First-principles data

Q: What does PBEsol give for a LaZn₃Al(100) slab (space group I4mm) (thickness t = 8.6 Å)?
A: The density of states within about 0.2 eV of the Fermi level is 0.605 states/eV per atom.

Q: What does PBEsol give for Hf₂CoNi₃Si₄ (space group P4̄m2)?
A: The density of states within about 0.4 eV of the Fermi level is 0.602 states/eV per atom, the spin polarisation near the Fermi level is 1.32 %, the shear modulus (Hill average) is 87.26 GPa, the Young's modulus (Hill average) is 227.0 GPa, the elastic constant C11 is 271.6 GPa and the elastic constant C12 is 118.9 GPa.

Task: estimate the r2SCAN result for a neutral Al vacancy (11-fold site) in CaPd4Al6 (space group P-6m2) (33-atom cell).
Answer: density of states within about 0.4 eV of the Fermi level 0.356 states/eV per atom

Task: estimate the r2SCAN+rVV10 result for a neutral In_Pd center (site 1 of 5) in WPd₁₂In₃ (space group P4/mmm) (32 atoms per supercell).
Answer: density of states within about 0.4 eV of the Fermi level 0.492 states/eV per atom